Simulation summary

formula & symmetry & system & method & calculated band-gap energy [eV] \\
\hline
Ge3Si & P-6m2 & uniaxial [0001] strain of -1% & HSE06 & 0.78 \\